Simulation summary

| compound | symmetry | theory | shortest W–O distance [Å] | shortest Sr–O distance [Å] | shortest Ba–O distance [Å] |
|---|---|---|---|---|---|
| barium strontium tungsten oxide (Ba2SrWO6) | C2/m, no. 12 | DFT-r2SCAN | 1.93 | 2.43 | 2.69 |